Computed values

## HfTiTa8Mo2 in P-1
DFT (PBEsol) results
density of states N(E) averaged over approximately EF ± 0.4 eV: 1.228 states/eV per atom
VRH shear modulus G: 59.31 GPa
modulus of elasticity (Hill average): 161.5 GPa
maximum zone-centre vibrational frequency of the computational cell: 221.0 cm-1
alloy formation enthalpy from the C2/m parent compounds TiTa4Mo and HfTa4Mo: 4.821 meV per atom
Voigt-Reuss-Hill Poisson ratio ν_VRH: 0.361

## K2AlInTe4 in I-42m
r2SCAN+D3(BJ)-ATM results
low-frequency dielectric constant: 10

## Ga2SiS in I-42d, uniaxial strain ε = +2% along [100]
r2SCAN+D4 results
remark: without LO-TO splitting
maximum zone-center phonon frequency (no LO-TO splitting): 413 cm-1

## ordered PdS0.5Se0.5 in P-4m2
DFT (PBEsol) results
formation energy from the elements: -0.3 eV/atom

## In2O in P63mc
optB86b-vdW results
remark: doubtful: it includes the strain energy of another functional's geometry
formation energy from the elements: -0.8 eV/atom

## Ag3NbS4 in P-43m
vdW-DF results
average volume per atom: 29 Å^3/atom

## Cs2FeGeTe4 in I-42m
PET-OMat-S (machine-learned potential) results
C44: 6.25 GPa
maximum zone-centre vibrational frequency of the computational cell: 246.9 cm-1
Voigt-Reuss-Hill Poisson ratio ν_VRH: 0.188
longitudinal wave velocity of the polycrystalline aggregate: 2.430 km/s
speed of sound (shear waves, polycrystal): 1.507 km/s
elastic Debye temperature θD: 145.2 K

## Mo2TaSi3 in Amm2
r2SCAN+SOC results
formation energy from the elements: -0.1 eV/atom

## LiPd2Si in Fm-3m
MACE-MPA-0 (machine-learned potential) results
remark: without LO-TO splitting
maximum zone-center phonon frequency (no LO-TO splitting): 391 cm-1

## stibnite Sb2S3 in Pnma, +1.5% biaxial strain in the (001) plane
r2SCAN+D3(BJ) results
lowest optical phonon frequency at Γ (imaginary shown as negative): 19.81 cm-1

## Cr3FeAl4 in P4/mmm
PET-OMat-S (machine-learned potential) results
remark: not the ground state
lowest optical phonon frequency at Γ (imaginary shown as negative): 127.7 cm-1

## SrAuAs in P-6m2, lattice fixed to that of SrAuP
DFT (PBEsol) results
lowest optical phonon frequency at Γ (imaginary shown as negative): 45.12 cm-1

## CrNi5 in Cmmm
MACE-MPA-0 (machine-learned potential) results
formation energy from the elements: 0.0 eV/atom

## Ta3P5 in Cmcm, (010)-plane biaxial strain: -1.5%
DFT (r2SCAN) results
unit-cell parameter a: 4.851 Å
unit cell dimension b: 11.52 Å
c-axis lattice parameter: 10.62 Å
D_calc: 7.813 g/cc
avg. NN distance rNN: 2.371 Å
minimum first-shell coordination distance d_min of Ta: 2.426 Å

## Fe2PtPd in Cmmm
DFT (PBEsol) results
Voigt-Reuss-Hill Poisson ratio ν_VRH: 0.299
longitudinal wave velocity of the polycrystalline aggregate: 5.194 km/s
speed of sound (shear waves, polycrystal): 2.783 km/s
elastic Debye temperature θD: 390.6 K

## CsYHgF6 in P312, +1% uniaxial strain along [0001]
DFT (r2SCAN) results
remark: without LO-TO splitting
maximum zone-center phonon frequency (no LO-TO splitting): 445 cm-1

## CsLiS in P-6m2
DFT (PBEsol) results
isotropically averaged refractive index n(λ → ∞): 2.025
optical anisotropy Δn (ne − no): 0.169

## Pb2MnTeO6 in Fm-3m, lattice fixed to that of Ba2MnTeO6
DFT (PBEsol) results
lowest optical phonon frequency at Γ (imaginary shown as negative): -139.8 cm-1

## InGaAlN3 in Cm, +1.6% biaxial strain in the (010) plane, other dimensions held
DFT (r2SCAN) results
elastic strain energy: 8.129 meV per atom
mean biaxial stress (tension positive): 6.686 GPa

## Mg2Al3GaO8 in Cm
MACE-MPA-0+D3(BJ) (machine-learned potential) results
formation energy from the elements: -2.9 eV/atom

## SiSn in P63mc
DFT (r2SCAN) results
remark: without LO-TO splitting
maximum zone-center phonon frequency (no LO-TO splitting): 353 cm-1

## GaO in Immm, +4.5% equibiaxial strain in (001), other strain components zero
DFT (PBEsol) results
calculated Eg: 1.1 eV

## Hf4VRu in P4/mmm
SCAN results
remark: not the ground state
net spin moment: 0.6 Bohr magnetons per atom

## LaLuCu2O2Se2 in P4mm
PBEsol+U results
hole effective mass mh* harmonically averaged over directions: 0.464 m₀